a mean-field microkinetic model on optB88-vdW//rev-vdW-DF2 (worse than guessing on published processes) run on thermal ALD of CoAl on Al/Co-terminated CoAl(110) from Co(EtCp)2, then AlH3(N(CH3)3), doses: 10 Pa for 2 s then 100 Pa for 10 s, with 5 s purges (remark: this model missed its lab check; the model has no sink for the precursor's carbon, so any that stays limits growth; the cycles deposit an excess of the co-reactant's metal, with solid AlN favoured; the co-reactant alone keeps depositing its own metal) finished: net areal density of Al atoms added per cycle at 400 °C = 1.1e+07 atoms/nm², net areal density of Co atoms added per cycle at 400 °C = 0.00 atoms/nm²
a mean-field microkinetic model on optB88-vdW//rev-vdW-DF2 (worse than guessing on published processes) run on Al3Sc film grown by thermal ALD from successive ScCl3, AlCl3 and H2 exposures, in that order, on Al/Sc-terminated Al3Sc(111), doses: 10 Pa for 2 s then 100 Pa for 10 s then 100 Pa for 10 s, with 5 s purges (remark: this model missed its lab check; saturation is unsure, as dense layers rebuild the surface; no growth of Al3Sc, with solid ScCl3 favoured; that may be false, as this functional puts deposition too far uphill) finished: net areal density of Al atoms added per cycle at 100 °C = 0.00 atoms/nm², net areal density of Sc atoms added per cycle at 100 °C = 0.00 atoms/nm², net areal density of Al atoms added per cycle at 200 °C = -0.071 atoms/nm², net areal density of Sc atoms added per cycle at 200 °C = -0.024 atoms/nm²
a mean-field microkinetic model on r²SCAN+rVV10//rev-vdW-DF2 (worse than guessing on published processes) run on thermal ALD of RuAl on Al-terminated RuAl(100) from Ru(acac)2(CO)2, then AlCl3, then H2, doses: 10 Pa for 2 s then 100 Pa for 10 s then 100 Pa for 10 s, with 5 s purges, acac: acetylacetonate (remark: this model missed its lab check; the model has no sink for the precursor's carbon, so any that stays limits growth; saturation is unsure, as dense layers rebuild the surface; no growth of RuAl, with solid C favoured; that may be false, as this functional puts deposition too far uphill) finished: net areal density of Al atoms added per cycle at 200 °C = 0.00 atoms/nm², net areal density of Ru atoms added per cycle at 200 °C = 0.00 atoms/nm²